Computed values

- H2O adsorbed on bare β-Si3N4(0001), coverage 0.67 per nm², reacted: split into OH (on Si) and H (on N), 1 O-H bond opened: ωB97M-V//r2SCAN+rVV10 (remark: not checked against measurements; the surface is metastable, as it has a lower form; other products may be lower) reaction energy for chemisorption from the gas, with reaction at the surface (negative = exothermic) -4.12 eV
- 6-cation-layer α-Ga$_{2}$O$_{3}$(11$\bar{2}$0) slab (corundum, R$\bar{3}$c) in vacuum, indexed on a 5.0 × 5.0 × 13.4 Å cell, with 2 H2O taken up on each face per 39 Å² cell: r2SCAN+rVV10 (remark: not checked against measurements) Δd_1,2/d$_{bulk}$ (cation layers counted from the surface, average of both surfaces) 0.7 %, Δd_2,3/d$_{bulk}$ (cation layers counted from the surface, average of both surfaces) -0.1 %, Δd_3,4/d$_{bulk}$ (cation layers counted from the surface, average of both surfaces) 0.0 %
- gaseous PtF3, name: platinum trifluoride: r2SCAN-D4//ωB97X-D3(BJ) (remark: not checked against measurements; a ground state's spin is unsure) adiabatic ionization potential 11.19 eV
- an isolated pair of neutral Ba and La atoms, lowest electronic state found, classical scattering by the repulsive part of the potential, by centre-of-mass energy: scalar-relativistic CCSD(T) (remark: not checked against measurements) σ$_{MT}$(E = 100 eV) 6.89 Å², σ$_{MT}$(E = 300 eV) 4.18 Å²
- Ru(0001)-p(2×2)-O (θ = 1/4, hcp sites), Ti atom (bonded to 4 N, and to O of the surface) of intact adsorbed Ti(NMe2)4, coverage 0.99 per nm²: r2SCAN ΔSCF on r2SCAN+rVV10 geometries (remark: its lab check passed, but had no case like this; its calibration, in a metal, may not carry over; less sure for a transition metal in a compound) Ti 2p3/2 core-level binding energy relative to E$_{F}$ (calibrated against one experimental peak) 455.46 eV
- layer of O(ads) on N-terminated ε-TaN(10$\bar{1}$1), 1.12 nm² cell: r2SCAN+rVV10//rev-vdW-DF2 (remark: not checked against measurements; the surface itself rearranges; lies above a mixture of thinner and denser layers in rev-vdW-DF2; may be far too high, as forms that rebuild the surface were set aside) mean energy of formation per adsorbate from O$_{2}$(g) at 13.4 per nm² -3.43 eV
- wurtzite GaN doped with 8.33% Lu on the cation sites, (0001) film at -3% biaxial strain, one quasi-random Ga44Lu4N48 cell: r2SCAN+rVV10 (remark: not checked against measurements) clamped static relative permittivity perpendicular to the c axis 9.22, static dielectric constant along c at fixed strain 10.56
- *H$_{2}$O + *O → 2 *OH over CoSi$_{2}$(110) (Co/Si-terminated): rev-vdW-DF2 (remark: this method missed its lab check) E$_{act}$ vs. separately adsorbed reactants 0.11 eV
- 2H-WSe$_{2}$, $\mathrm{Cl_{Se}}$-$\mathrm{Cl_{Se}}$ associate, 2H polytype, at the measured lattice, charge 0, atom: Se with 3 W at 2.52 to 2.55 Å and 1 Cl at 3.24 Å, 3.2 Å from the defect: PBEsol ΔSCF on r2SCAN geometries (remark: such values missed their lab check, which had only other elements) Se 3d core-level shift relative to the perfect crystal 0.05 eV
- H–Si(100)(2×1) with one Si–H bond per dimer atom, reacted Co(CO)3(NO) (inserted into a surface Si-Si bond), coverage 0.85 per nm²: r2SCAN on r2SCAN+rVV10 geometries (remark: other products may be lower) adsorbate-induced vacuum level shift relative to the adsorbate-free surface 0.32 eV
- bare Ir(111), reaction SiH3(NiPr2) → SiH3* + NiPr2* (dissociative adsorption), 1.02 nm² cell: RPBE//r2SCAN+rVV10 (remark: not checked against measurements; a structure isn't fully relaxed; crowded by its periodic images; other bonds change too) reaction energy from separated reactants to product -0.23 eV
- amorphous SiO2 with 4.1 OH per nm², reaction O-[C3H9Si]* + WF6 → O-WF5* + [C3H9Si]F at a full inhibitor layer of (dimethylamino)trimethylsilane (bound by SiMe3(NMe2) + H* → SiC3H9* + C2H7N; 2.8 per nm²), 1.45 nm² cell: r2SCAN+rVV10 (remark: not checked against measurements; one patch of a glass that a learned potential made; the slab has a lower form) transition-state energy referenced to the reactants at infinite separation 1.18 eV, reaction barrier from the adsorbed state 1.53 eV, reaction energy to the adsorbed products, relative to the separated reactants -0.36 eV, ΔE$_{rxn}$ (separated reactants → separated products) -0.34 eV
- hydroxylated monoclinic HfO$_{2}$(001), with 7.6 bridging OH per nm², after replacing 7.6 OH per nm² by Br, 1.05 nm² cell: r2SCAN+rVV10 (remark: from a provisional projection) initial-state average ICOHP of the back bonds to O left unbroken, for surface Hf that gains 1 added Br neighbours -4.33 eV, mean ICOHP per intact Hf–O back bond in the modified surface, surface Hf carrying 1 added Br -5.32 eV
- Cu_Ni at the Σ5 (310)[001] STGB of CsCl-type NiAl, most stable site, one solute atom per 0.78 nm²: r²SCAN d$_{min}$(Cu-Ni) at the Cu solute 2.35 angstrom, d$_{min}$(Cu-Al) at the Cu solute 2.48 angstrom, Voronoi volume of the Cu solute 13.1 Å³
- gaseous C6H5Br⁻, doublet, anion of: bromobenzene: ωB97X-D3(BJ) q$_{Hirshfeld}$(Br) -0.66 e, partial charge (Hirshfeld) of the C not bound to any H -0.10 e, least positive Hirshfeld (stockholder) charge carried by any one CH group -0.06 e, highest sum of Hirshfeld atomic charges within one CH group -0.04 e, Hirshfeld spin population ρ$_{spin}$(Br) 0.26, Hirshfeld spin population ρ$_{s}$ of the C center without bonds to H 0.60
- a single Cu adatom on W(110) under 1.5% of biaxial compression: r2SCAN+rVV10 (remark: this method missed its lab check on metal adatoms) ΔE$_{ads}$ from the free atom (negative = exothermic) -3.905 eV